DFT results

| crystal | space group | method | volume [A^3/atom] |
|---|---|---|---|
| Eu<sub>3</sub>InO | #221 | LDA+U | 24.6 |